DFT results

TmSc(BO3)2 (R-3), neutral O vacancy
functional: r2SCAN
remark: 4f moments left out
net moment change per monovacancy (ΔM_vac): 0.00 Bohr magnetons

Ti4SnN3 (P63/mmc), neutral N vacancy
functional: r2SCAN
net moment change per monovacancy (ΔM_vac): 0.00 Bohr magnetons

Zr₃GeN₂ (P6₃/mmc, #194), point defect V_Ge[0]
functional: r2SCAN
net moment change per monovacancy (ΔM_vac): 0.00 Bohr magnetons

ZrHfN (P-3m1, #164), point defect V_N[0]
functional: r2SCAN
net moment change per monovacancy (ΔM_vac): 0.00 Bohr magnetons

ZnAlAsS (R3m), neutral Zn vacancy
functional: r2SCAN+rVV10
net moment change per monovacancy (ΔM_vac): 0.00 Bohr magnetons

NaAgBi (P-6m2), neutral Bi vacancy
functional: r2SCAN+rVV10
net moment change per monovacancy (ΔM_vac): 0.00 Bohr magnetons

GaV₈C₄ (P6₃/mmc, #194), point defect Vac_C[0]
functional: r2SCAN
net moment change per monovacancy (ΔM_vac): 0.00 Bohr magnetons

Y3InO6 (Ia-3), neutral In vacancy
functional: r2SCAN
net moment change per monovacancy (ΔM_vac): 1 Bohr magnetons

InPt₃Na₂ (R-3m, #166), point defect V_Pt[0]
functional: r2SCAN
net moment change per monovacancy (ΔM_vac): 0.00 Bohr magnetons

Zn₃CdO₄ (P3m1, #156), point defect V_Zn[0]
functional: r2SCAN
net moment change per monovacancy (ΔM_vac): 1.04 Bohr magnetons

stannite-type SnCdCu₂Te₄, point defect V_Te[0]
functional: r2SCAN+rVV10
net moment change per monovacancy (ΔM_vac): 0.00 Bohr magnetons

Na4SnSe4 (P-421c), neutral Se vacancy
functional: r2SCAN
net moment change per monovacancy (ΔM_vac): 0.00 Bohr magnetons